Computed values

AlN (aluminum nitride) (P4$_2$/mnm) / AM05 / calculated bandgap: 4.00 eV; vs observed: AlN (phase not stated): band gap = 6.08 eV (2 K, strain-free, from free exciton energies)
BaSeS (Cmcm), two-dimensional crystal, 3 layers / r²SCAN+D3(BJ) / energy of cleavage: 0.39 J m-2
Ti$_2$Ta (P6/mmm), (10-11) slab, 6.8 Å film / hybrid DFT (HSE06) (remark: doubtful: it includes the strain energy of another functional's geometry) / surface energy: 2.44 J m-2
Ba2Pt3Zn6 (P-62m), (10-10) surface, 6.8 Å film / DFT (PBEsol) / calculated bandgap: 0.00 eV
Nb$_7$Mo$_5$ (Cmmm), neutral vacancy on the molybdenum sublattice (VMo) (next to 8 Nb), 24-atom cell, Mo-rich / PET-MAD-S 1.6 (machine-learned potential) / energy of formation: 2.52 eV
Hf$_2$MoPtSi$_2$ (Pmn2$_1$), vanadium replacing hafnium (9-fold site), 1 in 8 / hybrid DFT (HSE06) / substitution energy E$_{sub}$: 1.25 eV
WC-type tantalum nitride, nickel replacing tantalum (NiTa), 1 in 18 / HISS / average DOS within approximately ±0.4 eV of the Fermi level: 0.088 states/eV per atom
δ-Al$_3$Ni$_2$ (P-3m1) / AM05 / average DOS within approximately ±0.4 eV of the Fermi level: 0.292 states/eV per atom